Task: estimate the PBEsol ΔSCF on r2SCAN geometries result for C_S-V_W in 2H-WS2 in P63/mmc, No. 194 (2H polytype, at the measured lattice, charge -2, atom: W with 1 C at 2.25 Å and 5 S at 2.37 to 2.49 Å, 2.2 Å from the defect) (remark: such values missed their lab check, which had only other elements).
Answer: core-level W 4f binding-energy shift (relative to the perfect crystal) -0.92 eV